Relaxed structures from a DFT study of interstitial F at the P core of the 30° Shockley partial in InP (F-43m)

They can include metastable forms and reference structures, such as a clean host or a free molecule. Learned potentials proposed many of the starting structures, and made any amorphous part.

The defect in the dipole's cell (FIn288P288, net moment 1 μB), relaxed in r2SCAN:
577
Lattice="22.3452 -20.4671 0.9988 21.172 20.4671 -0.9253 0 0 16.707" pbc="T T T"
P 13.005 9.784 -0.411
In 27.544 7.224 -0.252
P 27.513 9.776 -0.251
In 15.433 10.624 -0.28
In 29.908 10.646 -0.335
P 15.468 13.189 -0.254
P 17.889 6.379 -0.233
P 25.141 6.373 -0.193
In 20.305 7.221 -0.194
P 20.282 9.778 -0.207
In 22.695 10.627 -0.2
P 22.698 13.182 -0.159
In 17.893 14.037 -0.172
In 25.105 14.036 -0.191
In 25.21 3.82 -0.135
P 17.967 16.598 -0.078
P 25.127 16.589 -0.103
In 20.394 17.468 -0.051
In 22.937 0.413 0.022
In 27.998 -2.987 0.235
In 13.528 -2.968 0.26
P 30.529 -7.229 0.391
P 32.971 -3.744 0.373
In 11.176 -6.556 0.485
In 32.948 -6.333 0.484
P 11.226 -4.048 0.493
P 8.738 -7.284 0.63
In 6.346 -3.004 0.758
In 35.416 -2.964 0.839
P 6.369 -0.447 0.939
In 4.044 0.466 1.022
P 42.957 -0.441 1.113
In 40.571 0.427 1.169
P 35.659 -0.417 1.268
P 4.402 3.003 1.254
In 6.861 3.821 1.318
P 6.921 6.383 1.427
In 35.963 3.911 1.51
P 35.977 6.452 1.556
In 9.361 7.198 1.612
P 9.957 -0.641 1.661
P 11.885 2.912 1.701
P 33.546 3.154 1.718
In 31.142 7.295 1.706
P 31.131 9.835 1.738
In 11.795 10.661 1.66
In 14.29 3.819 1.827
P 14.241 6.38 1.755
P 28.76 6.393 1.833
In 16.664 7.222 1.845
P 16.653 9.783 1.82
In 26.31 10.629 1.844
P 19.175 2.973 1.945
In 28.808 3.84 1.888
P 21.52 6.373 1.902
In 23.929 7.223 1.895
P 23.902 9.778 1.886
In 19.073 10.628 1.88
P 19.093 13.188 1.92
P 26.305 13.182 1.883
In 21.509 14.042 1.94
In 12.268 0.381 2.018
P 26.42 2.97 1.959
In 21.585 3.818 1.965
P 21.567 16.6 2.035
In 23.981 17.468 2.013
P 31.306 -0.45 2.051
P 16.904 -0.428 2.132
P 24.177 -0.443 2.107
In 19.308 0.421 2.107
In 26.57 0.418 2.075
In 33.547 0.675 2.155
P 19.534 -17.481 2.295
In 21.946 -16.617 2.251
P 22.009 -14.059 2.336
In 24.428 -13.21 2.344
In 21.996 -6.392 2.334
P 21.929 -3.837 2.255
In 17.084 -2.976 2.28
In 24.34 -2.995 2.267
In 17.213 -13.183 2.394
P 17.206 -10.633 2.422
P 24.448 -10.65 2.372
In 19.615 -9.789 2.372
In 26.87 -9.809 2.419
P 19.585 -7.235 2.35
P 26.859 -7.246 2.385
In 14.746 -6.388 2.431
P 14.69 -3.835 2.37
P 29.238 -3.835 2.36
In 31.664 -2.98 2.414
In 29.281 -6.4 2.46
In 9.963 -3.106 2.481
P 31.726 -10.689 2.56
In 12.376 -9.813 2.565
P 12.356 -7.269 2.607
P 34.164 -7.226 2.599
In 7.534 -6.433 2.728
In 36.601 -6.413 2.824
P 7.558 -3.887 2.795
P 36.663 -3.848 2.912
In 7.822 0.416 2.857
In 39.113 -3.016 3.017
P 2.963 -0.441 3.131
P 39.372 -0.463 3.243
In 0.581 0.435 3.178
In 37.005 0.409 3.328
P 8.132 2.925 3.394
P 37.116 2.977 3.566
In 10.597 3.709 3.736
P 10.584 6.3 3.721
In 34.779 7.278 3.662
In 32.344 4.004 3.809
P 32.346 6.522 3.799
In 12.998 7.204 3.828
P 13.006 9.782 3.769
In 29.924 10.666 3.838
P 17.886 6.373 3.946
In 27.549 7.244 3.923
P 27.524 9.796 3.925
In 15.431 10.63 3.899
P 15.458 13.198 3.927
P 15.521 2.968 3.955
P 30.014 2.985 3.973
In 17.944 3.814 4.019
In 25.207 3.826 4.039
P 25.148 6.38 3.981
In 20.303 7.22 3.985
P 20.287 9.779 3.969
In 22.7 10.633 3.978
P 22.718 13.192 4.018
In 17.886 14.037 4.011
In 25.128 14.053 3.987
In 30.094 0.422 4.134
P 22.809 2.969 4.06
P 17.95 16.598 4.112
P 25.194 16.612 4.072
In 20.376 17.463 4.134
P 27.729 -0.455 4.202
P 20.568 -0.437 4.18
In 15.648 0.417 4.204
In 22.961 0.417 4.178
P 23.131 -17.474 4.34
In 20.711 -2.987 4.333
P 13.212 -0.434 4.293
In 18.344 -16.617 4.395
In 25.556 -16.615 4.351
P 25.63 -14.056 4.439
In 20.807 -13.204 4.431
P 23.209 -7.242 4.431
In 18.375 -6.39 4.438
P 18.311 -3.838 4.36
P 25.565 -3.847 4.376
In 13.476 -2.979 4.449
In 27.982 -3.001 4.422
P 18.395 -14.058 4.472
In 28.058 -13.219 4.508
P 28.091 -10.653 4.519
P 20.816 -10.646 4.46
In 16.003 -9.789 4.519
In 23.231 -9.8 4.456
P 15.972 -7.241 4.502
In 25.628 -6.405 4.461
P 13.603 -10.652 4.62
In 30.518 -9.808 4.629
P 30.529 -7.23 4.568
P 32.985 -3.753 4.556
In 11.116 -6.356 4.671
In 32.952 -6.343 4.663
P 11.062 -3.773 4.689
P 8.733 -7.253 4.809
In 6.44 -2.995 4.93
In 35.445 -3 5.004
P 6.738 -0.439 5.062
In 4.298 0.42 5.162
P 42.889 -0.445 5.314
In 33.549 0.669 5.312
P 35.788 -0.466 5.415
In 40.504 0.431 5.377
P 4.447 2.979 5.42
In 6.893 3.802 5.485
P 6.935 6.37 5.592
In 35.97 3.91 5.669
P 35.978 6.451 5.74
In 9.368 7.193 5.782
In 11.795 10.662 5.838
P 11.841 2.887 5.916
P 33.562 3.132 5.855
P 14.23 6.358 5.939
In 31.134 7.306 5.908
P 31.129 9.843 5.918
In 14.272 3.789 6.022
In 28.793 3.847 6.047
P 28.753 6.399 6.007
In 16.655 7.214 6.022
P 16.651 9.777 5.994
In 26.311 10.627 6.023
P 19.188 2.976 6.119
P 26.408 2.97 6.134
In 21.597 3.822 6.142
P 21.527 6.376 6.078
In 23.935 7.224 6.07
P 23.904 9.778 6.063
In 19.073 10.626 6.055
P 19.1 13.186 6.092
P 26.302 13.178 6.068
In 21.517 14.046 6.113
P 16.973 -0.436 6.249
P 31.427 -0.408 6.197
In 19.362 0.424 6.25
P 21.585 16.604 6.201
In 24.002 17.48 6.176
P 24.141 -0.447 6.293
In 26.527 0.417 6.276
In 21.934 -16.616 6.436
P 21.921 -3.838 6.437
In 17.098 -2.986 6.438
In 24.332 -2.997 6.448
P 19.519 -17.479 6.478
P 22.004 -14.058 6.515
In 24.421 -13.203 6.525
P 24.447 -10.644 6.548
P 19.579 -7.234 6.533
In 21.991 -6.393 6.514
P 14.709 -3.856 6.512
P 29.253 -3.821 6.535
In 12.103 0.39 6.504
In 17.213 -13.181 6.572
P 17.203 -10.631 6.605
In 19.613 -9.789 6.553
In 26.871 -9.805 6.599
P 26.864 -7.241 6.561
In 14.759 -6.406 6.593
In 29.287 -6.388 6.637
In 31.679 -2.946 6.586
P 31.729 -10.694 6.733
In 12.377 -9.821 6.703
P 12.363 -7.278 6.697
P 34.162 -7.226 6.78
In 7.529 -6.438 6.921
In 9.93 -3.106 6.917
In 36.595 -6.404 7.011
P 7.526 -3.896 7.027
P 36.643 -3.838 7.116
In 39.088 -2.998 7.202
P 3.038 -0.428 7.234
In 0.64 0.432 7.3
In 7.658 0.419 7.336
P 39.275 -0.44 7.442
In 36.889 0.466 7.579
P 8.095 2.951 7.598
P 9.947 -0.633 7.716
P 37.093 3.014 7.756
In 34.763 7.289 7.844
In 10.567 3.727 7.948
P 10.577 6.314 7.902
P 13.007 9.786 7.946
In 32.348 3.911 7.973
P 32.354 6.459 7.963
In 12.995 7.209 8.007
In 29.909 10.649 8.02
P 15.558 2.977 8.134
P 29.989 3.002 8.136
P 17.898 6.39 8.121
In 27.545 7.226 8.108
P 20.289 9.785 8.147
P 27.515 9.779 8.104
In 15.434 10.63 8.074
P 15.467 13.196 8.099
In 30.155 0.46 8.248
P 22.809 2.967 8.243
In 17.967 3.836 8.192
In 25.21 3.821 8.225
P 25.142 6.375 8.162
In 20.315 7.229 8.161
In 22.703 10.634 8.156
P 22.71 13.19 8.197
In 17.893 14.042 8.18
In 25.119 14.05 8.168
P 27.773 -0.44 8.348
P 17.965 16.602 8.272
P 25.156 16.602 8.256
In 20.393 17.47 8.3
P 13.537 -0.479 8.428
P 20.538 -0.432 8.378
In 15.868 0.44 8.358
In 22.938 0.414 8.373
P 23.146 -17.476 8.507
In 25.574 -16.624 8.513
P 18.294 -3.831 8.544
P 25.572 -3.841 8.549
In 20.699 -2.984 8.514
In 18.333 -16.613 8.579
P 25.636 -14.063 8.604
In 20.804 -13.203 8.61
P 20.818 -10.646 8.636
In 23.233 -9.799 8.635
P 23.213 -7.241 8.607
In 18.362 -6.386 8.619
In 25.631 -6.4 8.636
In 13.548 -3.029 8.626
In 27.988 -2.986 8.594
P 18.393 -14.055 8.651
In 28.068 -13.234 8.678
P 28.093 -10.663 8.692
In 15.987 -9.79 8.7
P 15.956 -7.237 8.689
P 30.527 -7.231 8.744
P 32.975 -3.749 8.733
P 13.576 -10.626 8.8
In 30.517 -9.808 8.8
In 11.182 -6.565 8.838
In 32.947 -6.335 8.84
P 11.232 -4.056 8.849
P 8.742 -7.281 8.985
In 6.369 -2.945 9.128
In 35.417 -2.933 9.198
P 6.517 -0.414 9.438
In 4.162 0.438 9.388
P 42.941 -0.437 9.451
In 40.549 0.427 9.508
P 35.608 -0.395 9.615
P 4.418 2.993 9.609
In 6.872 3.805 9.681
P 6.928 6.375 9.781
P 10.051 -0.655 9.949
In 35.926 3.896 9.872
P 35.971 6.442 9.912
P 33.523 3.126 10.048
In 9.36 7.209 9.96
In 11.796 10.668 10.015
P 11.893 2.915 10.073
P 14.247 6.383 10.112
In 31.146 7.29 10.063
P 31.134 9.832 10.09
In 14.296 3.821 10.19
P 28.763 6.387 10.187
In 16.668 7.228 10.199
P 16.656 9.789 10.172
P 23.908 9.781 10.241
In 19.075 10.634 10.232
In 26.315 10.634 10.201
P 26.315 13.187 10.24
P 19.186 2.977 10.302
P 26.425 2.968 10.315
In 21.595 3.823 10.323
In 28.819 3.831 10.256
P 21.527 6.378 10.258
In 23.936 7.226 10.252
P 19.094 13.193 10.271
In 21.511 14.047 10.291
P 31.264 -0.457 10.35
In 26.569 0.415 10.434
P 21.569 16.604 10.385
In 23.983 17.474 10.362
P 16.957 -0.424 10.513
P 24.173 -0.443 10.462
In 12.29 0.394 10.463
In 19.352 0.426 10.475
P 19.527 -17.482 10.647
In 21.94 -16.62 10.604
P 21.926 -3.837 10.608
In 17.1 -2.977 10.638
In 24.337 -2.995 10.621
P 22.007 -14.061 10.688
In 17.204 -13.187 10.75
In 24.426 -13.214 10.696
P 24.445 -10.653 10.724
In 19.612 -9.791 10.726
P 26.855 -7.252 10.736
P 19.583 -7.236 10.703
In 21.993 -6.392 10.688
P 14.711 -3.849 10.741
P 29.229 -3.843 10.712
In 33.507 0.66 10.682
P 17.203 -10.636 10.776
In 26.868 -9.813 10.771
In 14.754 -6.4 10.791
In 29.275 -6.403 10.813
In 9.986 -3.089 10.845
In 31.646 -2.961 10.754
P 31.727 -10.68 10.908
In 12.377 -9.812 10.923
P 12.359 -7.267 10.966
P 34.165 -7.22 10.954
In 7.544 -6.424 11.085
In 36.599 -6.402 11.176
P 7.578 -3.88 11.151
P 36.66 -3.84 11.266
In 39.109 -3.009 11.368
P 2.959 -0.435 11.456
In 0.579 0.437 11.509
In 8.172 0.418 11.473
P 39.365 -0.459 11.586
In 36.98 0.379 11.686
P 8.158 2.97 11.76
P 37.099 2.961 11.918
In 34.776 7.276 12.018
In 10.599 3.757 12.1
P 10.591 6.34 12.064
P 13.011 9.794 12.123
In 32.377 3.99 12.166
P 32.348 6.514 12.154
In 13.006 7.219 12.182
In 29.93 10.66 12.193
P 15.529 2.973 12.315
P 30.037 2.967 12.326
P 17.888 6.378 12.3
P 25.154 6.378 12.337
In 20.305 7.224 12.339
In 27.556 7.239 12.279
P 20.287 9.782 12.322
P 27.528 9.792 12.279
In 15.435 10.638 12.252
In 22.7 10.635 12.331
P 15.459 13.203 12.277
In 25.126 14.055 12.339
P 22.817 2.97 12.419
In 17.949 3.819 12.374
In 25.217 3.823 12.398
P 22.716 13.193 12.37
In 17.885 14.042 12.362
P 25.189 16.612 12.423
In 22.978 0.418 12.546
In 30.119 0.39 12.48
P 17.947 16.601 12.463
In 20.37 17.466 12.482
P 27.734 -0.455 12.559
P 20.585 -0.435 12.556
In 15.685 0.427 12.576
P 23.132 -17.473 12.69
In 18.321 -16.624 12.745
In 25.56 -16.616 12.697
P 18.319 -3.839 12.72
P 25.562 -3.849 12.729
In 20.717 -2.987 12.692
P 13.278 -0.439 12.656
P 18.391 -14.063 12.824
P 25.632 -14.057 12.788
In 20.802 -13.207 12.782
P 20.814 -10.648 12.812
In 23.229 -9.802 12.808
P 23.207 -7.243 12.784
In 18.377 -6.391 12.795
In 25.626 -6.406 12.814
In 13.486 -2.98 12.814
In 27.978 -2.999 12.774
In 28.061 -13.218 12.856
P 28.093 -10.651 12.87
In 16.004 -9.793 12.876
P 15.976 -7.245 12.865
P 30.532 -7.225 12.919
P 32.989 -3.732 12.899
P 13.605 -10.652 12.977
In 30.52 -9.801 12.98
In 11.121 -6.346 13.031
In 32.951 -6.321 13.012
F 9.983 0.156 13.046
P 11.068 -3.762 13.056
P 8.741 -7.259 13.162
In 6.436 -2.995 13.275
In 35.456 -2.976 13.366
P 6.675 -0.441 13.406
In 4.263 0.433 13.496
In 33.592 0.653 13.492
P 42.881 -0.441 13.648
In 40.497 0.43 13.719
P 35.836 -0.472 13.82
P 4.447 2.988 13.772
In 6.897 3.814 13.841
P 6.935 6.381 13.946
In 35.957 3.904 14.022
P 35.982 6.448 14.092
In 9.368 7.205 14.131
P 11.821 2.933 14.247
P 33.572 3.101 14.221
In 11.795 10.67 14.19
P 14.227 6.35 14.29
In 31.142 7.297 14.262
P 16.649 9.775 14.346
P 31.132 9.836 14.275
In 14.263 3.775 14.382
In 28.815 3.833 14.392
P 21.525 6.375 14.431
P 28.76 6.39 14.362
In 16.649 7.21 14.375
In 23.934 7.221 14.422
P 23.901 9.775 14.415
In 19.07 10.624 14.408
In 26.308 10.621 14.374
P 19.096 13.184 14.444
P 26.295 13.171 14.419
In 11.706 0.387 14.547
P 19.188 2.975 14.475
P 26.423 2.968 14.492
In 21.595 3.82 14.495
In 21.511 14.044 14.463
In 23.987 17.481 14.519
P 16.972 -0.436 14.628
P 31.477 -0.383 14.556
In 19.358 0.424 14.618
In 26.553 0.416 14.64
P 21.574 16.603 14.551
P 24.162 -0.444 14.661
P 19.514 -17.479 14.823
In 21.928 -16.614 14.782
P 21.926 -3.838 14.796
In 17.095 -2.986 14.793
In 24.337 -2.996 14.803
P 22.004 -14.056 14.865
In 17.214 -13.183 14.925
In 24.421 -13.202 14.873
P 24.448 -10.643 14.9
In 19.615 -9.788 14.907
In 26.872 -9.802 14.949
P 19.583 -7.234 14.889
P 26.866 -7.239 14.913
In 21.994 -6.392 14.869
P 14.709 -3.857 14.879
P 29.258 -3.82 14.884
In 31.677 -2.915 14.923
P 17.206 -10.632 14.961
In 14.759 -6.403 14.952
In 29.29 -6.385 14.987
P 31.729 -10.683 15.087
In 12.377 -9.818 15.057
P 12.363 -7.275 15.055
P 34.162 -7.218 15.129
In 7.525 -6.455 15.268
In 9.907 -3.098 15.278
In 36.598 -6.409 15.365
P 7.514 -3.917 15.367
P 36.651 -3.847 15.47
In 39.093 -2.997 15.558
P 2.993 -0.424 15.563
In 0.604 0.436 15.642
In 7.625 0.418 15.615
P 39.315 -0.443 15.813
In 36.936 0.464 15.924
P 8.08 2.942 15.954
P 9.846 -0.652 16.138
P 37.106 3.013 16.105
In 34.767 7.291 16.189
In 10.552 3.733 16.287
In 32.368 3.905 16.307
P 10.57 6.319 16.254
P 32.361 6.454 16.326
In 12.992 7.206 16.354
P 15.543 2.958 16.485
P 30.007 3.003 16.499
In 17.949 3.822 16.543
P 13.378 -0.453 16.608
In 30.201 0.461 16.594
P 22.808 2.966 16.596
P 20.536 -0.434 16.739
P 27.812 -0.436 16.719
In 15.739 0.401 16.692
P 23.138 -17.474 16.856
In 18.342 -16.612 16.93
In 25.565 -16.615 16.856
P 18.292 -3.831 16.9
P 25.58 -3.839 16.904
In 20.697 -2.985 16.869
P 18.398 -14.055 17.003
P 25.634 -14.056 16.956
In 20.809 -13.202 16.962
In 28.066 -13.225 17.027
P 28.092 -10.656 17.047
P 20.822 -10.644 16.99
In 23.237 -9.797 16.987
P 15.957 -7.236 17.046
P 23.218 -7.239 16.961
In 18.363 -6.384 16.974
In 25.636 -6.397 16.989
In 15.989 -9.788 17.054
P 13.578 -10.626 17.153
In 30.519 -9.807 17.157
